Calculations on hexagonal diamond elemental silicon (No. 194) ((0001) biaxial strain, ε = -2.25%) with SCC-DFTB (tight binding) yield a strain energy Es of 14.98 meV per atom and a ⟨σ∥⟩ (tension positive) of -5.397 GPa. With PBE+D3(BJ), we obtain for LiAuI4 (No. 14) ((001) biaxial strain, ε = +0.5%) a strain energy Es of 0.139 meV per atom and a ⟨σ∥⟩ (tension positive) of 0.163 GPa. Calculations on lanthanum(III) oxide (La2O3) (No. 164) ((10-10) biaxial strain, ε = +2.4%) with DFT (PBE) yield a strain energy Es of 6.535 meV per atom and a ⟨σ∥⟩ (tension positive) of 2.527 GPa. With PET-MAD-S 1.6 (machine-learned potential), we obtain for NaAgO (No. 139) (uniaxial strain ∥ [001]: +2%, transverse dimensions constant) a strain energy Es of 1.685 meV per atom and a σ (uniaxial, tension positive) of 1.531 GPa. Calculations on In5PAs4 (I-4m2) (+4.5% biaxial strain in the (001) plane) with DFT (PBE) yield a strain energy Es of 23.54 meV per atom and a ⟨σ∥⟩ (tension positive) of 2.786 GPa. Calculations on paraelectric lithium metatantalate (uniaxial strain ∥ [0001]: +2%, transverse dimensions constant) with CHGNet 0.3.0 (machine-learned potential) yield a strain energy Es of 3.236 meV per atom and a σ (uniaxial, tension positive) of 4.634 GPa. Calculations on ordered In0.5Ga0.25Al0.25N (No. 6) (uniaxial strain ∥ [001]: -2%) with DFT (PBEsol) yield a strain energy Es of 3.349 meV per atom and a σ (uniaxial, tension positive) of -3.947 GPa. Calculations on L12 Pt3In ((111)-plane biaxial strain: +1.6%, cell clamped out of plane) with SevenNet-l3i5 (machine-learned potential) yield a strain energy Es of 10.55 meV per atom and a ⟨σ∥⟩ (tension positive) of 6.028 GPa. With DFT (LDA), we obtain for ReWS2Se2 (No. 187) (uniaxial strain ∥ [1-100]: +1%) (remark: doubtful: it includes the strain energy of another functional's geometry) a strain energy Es of 7.874 meV per atom. Calculations on h-boron nitride ((0001)-plane biaxial strain: +1%, cell clamped out of plane) with rev-vdW-DF2 yield a strain energy Es of 5.711 meV per atom and a ⟨σ∥⟩ (tension positive) of 10.31 GPa. Calculations on GeHfO4 (No. 11) (uniaxial strain ∥ [100]: +3%, transverse dimensions constant) with SevenNet-l3i5 (machine-learned potential) (remark: doubtful) yield a strain energy Es of 9.193 meV per atom and a σ (uniaxial, tension positive) of 5.396 GPa. Calculations on ordered Hf0.5Zr0.5O2 (No. 7) (uniaxial strain ∥ [010]: -2%) with AM05 yield a strain energy Es of 4.403 meV per atom and a σ (uniaxial, tension positive) of -6.046 GPa.